With PBEsol, we obtain for the band of the O-H stretch of OH bonded to Ir and Si (one mode per cell) at the reacting site after the step O-H* + Ir(EtCp)(cod) → O-Ir(cod)* + EtCpH (cod = 1,5-cyclooctadiene) on Q³ α-cristobalite SiO$_{2}$(101) surface (4.9 SiOH nm⁻²) (1.6 nm² supercell) (remark: not checked against measurements; another conformer than in r2SCAN+rVV10; the product may have lower forms) an integrated IR absorption intensity per cell, polarised along the surface normal of 6.4 km/mol.